Computed values

silicon-I, (S_Si + Ni_i) complex, charge +2, atom: Ni with 1 S at 2.16 Å and 5 Si at 2.26 to 2.57 Å, part of the defect by r2SCAN ΔSCF (remark: such values missed their lab check, which had only other elements; one k-point can split like atoms by about 0.3 eV) -> Ni 2p core-level shift with respect to the nickel interstitial in the 0 charge state 1.04 eV, Ni 2p BE shift due to initial-state effects, relative to the Ni_i defect at q = 0 1.14 eV, final-state contribution to the Ni 2p core-level shift relative to interstitial Ni in charge state 0 -0.10 eV